ZrCoH3 (Cmcm), (100) surface, 5.3 Å film; DFT (PBE); magnetization M 0.1 μB per atom